Computed values

We ran optB88-vdW on ZrCuSi2 (space group P4/nmm) and found that its electronic density of states near the Fermi level (within about 0.4 eV) is 0.380 states/eV per atom.
We ran r2SCAN meta-GGA on Na substituting for Al in WAl12 (space group Im-3) (1 in 24) and found that its energy of substitution is 1.73 eV.
We ran GGA-PBEsol on the (10-10) surface of Y2ZrRh3 (space group P-3m1) (16.3 Å film) and found that its theoretical E_gap is 0.00 eV.
We ran HSE06 hybrid DFT on Ta4Mo3 (100) (space group C2/m) (10.1-Å-thick slab) and found that its electronic density of states near the Fermi level (within about 0.2 eV) is 0.504 states/eV per atom.
When a chlorine dopant on an oxygen site (site 1 of 2) in six-layer hexagonal BaRuO3 (on 1 of 18 sublattice sites) is calculated with GGA-PBEsol, the electronic density of states near the Fermi level (within about 0.4 eV) is 0.665 states/eV per atom.
When a neutral Ti-on-V antisite (site 2 of 2) in Ti2V2CrC5 (space group R3m) (40-atom cell, from the pure elements) is calculated with r2SCAN meta-GGA (remark: doubtful: it includes the strain energy of another functional's geometry), the formation energy is -0.28 eV.
We ran mBEEF on Al8Sb3P5 (space group C2) and found that its theoretical E_gap is 1.18 eV.
We ran r2SCAN meta-GGA on FeAl2 (space group P4/mmm) and found that its electronic density of states near the Fermi level (within about 0.4 eV) is 0.369 states/eV per atom, its electron spin polarization in an energy window around EF is -9.99 % and its largest local magnetic moment (spin contribution) is 1.561 μB.